With r²SCAN, we obtain for Al2NiY in Cmcm a mean phonon frequency (Y) of 139 cm-1, a mean phonon frequency (Ni) of 186 cm-1 and a mean phonon frequency (Al) of 268 cm-1.
With r²SCAN, we obtain for F6K2Zr in C2/c a mean phonon frequency (K) of 133 cm-1, a mean phonon frequency (Zr) of 247 cm-1 and a mean phonon frequency (F) of 289 cm-1.
Calculations on B4 MgO with r²SCAN yield a mean phonon frequency (Mg) of 362 cm-1 and a mean phonon frequency (O) of 452 cm-1.
Calculations on CeMgNi4 in F-43m with r²SCAN yield a mean phonon frequency (Ce) of 114 cm-1, a mean phonon frequency (Mg) of 235 cm-1 and a mean phonon frequency (Ni) of 176 cm-1.
With r²SCAN, we obtain for BiClMnS2 in Pnma a mean phonon frequency (Bi) of 76 cm-1, a mean phonon frequency (Mn) of 132 cm-1, a mean phonon frequency (S) of 229 cm-1 and a mean phonon frequency (Cl) of 143 cm-1.
With r2SCAN+U+rVV10, we obtain for Sr2FeO3Br in P4/nmm a mean phonon frequency (Sr) of 140 cm-1, a mean phonon frequency (Fe) of 267 cm-1, a mean phonon frequency (O) of 371 cm-1 and a mean phonon frequency (Br) of 110 cm-1.
Calculations on SrAu2Si2 in I4/mmm with r²SCAN yield a mean phonon frequency (Sr) of 124 cm-1, a mean phonon frequency (Au) of 65 cm-1 and a mean phonon frequency (Si) of 255 cm-1.
With r²SCAN, we obtain for InS in Pnnm a mean phonon frequency (In) of 114 cm-1 and a mean phonon frequency (S) of 240 cm-1.